Computed values

HSE06 (relaxed in HSE06) gives N on O's site in amorphous InGaZnO4 of low density (5.53 g/cm³) (at an O site originally bonded to Ga at 1.83 Å, Zn at 1.98 Å, In at 2.16 Å, Zn at 2.49 Å) (remark: a learned potential made the glass; not checked against measurements, and a related check on crystals missed; one site in one model) a ΔE$_{rxn}$ of O vacancy filling (½N$_2$ reference, charge 0 → -1, E$_F$ = E$_C$, negative when favored) of -0.05 eV and a ΔE$_{rxn}$ of O vacancy filling (½N$_2$ reference, charge +2 → -1, E$_F$ = E$_C$, negative when favored) of -1.08 eV.